Computed values

- clean Ru(10$\bar{1}$0) slab, etch step ClF3(g) → Cl (on 2 Ru) + F (on 1 Ru) + 2 F (each on 2 Ru) (ClF3 breaking its Cl-F bond), 0.92 nm^2 surface supercell: r²SCAN+rVV10 (remark: r2SCAN+rVV10's magnetism here may be an artefact) ΔZPE of reaction (separated reactants → product) -0.02 eV
- a-Zn$_2$SiO$_4$, reaction Zn-O + H2O → Zn-OH + H-O of one molecule with one Zn-O bond, at one 2.09 Å bond picked for a low product, with the attacked Zn bonded to 4 O, and the leaving O to 1 Si and 2 Zn at angles of 97° and 137° to the bond: r²SCAN+rVV10 (remark: a learned potential made the glass; other bonds change too; includes a settling of the glass itself) zero-point vibrational energy correction to the reaction energy (isolated molecule and bare glass as reactants) 0.11 eV